| Formula | System | Method | Remark | Triplet energy relative to the singlet [eV] |
|---|---|---|---|---|
| a free-standing (112) film of 8 cation layers cut from tetragonal (P42/nmc) HfO2 | indexed on a 3.6 × 3.6 × 5.2 Å cell, with 3 × (O replaced by 2 F) on each face per 36 Å² cell | r2SCAN+rVV10 | not checked against measurements; the film left that phase as it relaxed, and what it became depends on the search; rough | 5.6 |
| a free-standing (001) film of 6 cation layers cut from polar orthorhombic (Pca21) Hf0.5Zr0.5O2 | polar axis c, Hf and Zr in alternate planes, 1×2 cell, with 2 × (OH⁻ added on the positive face and H⁺ added on the negative face) per 53 Å² cell | r2SCAN+rVV10 | not checked against measurements; rough | 4.5 |
| vacuum-separated ZrO2 (100) slab containing 6 cation planes and constructed from the non-centrosymmetric orthorhombic structure (space group Pca2_1) | polar axis c, with 1 × (O added as a peroxide) on each face per 26 Å² cell | r2SCAN+rVV10 | not checked against measurements; only metastable; rough | 4.1 |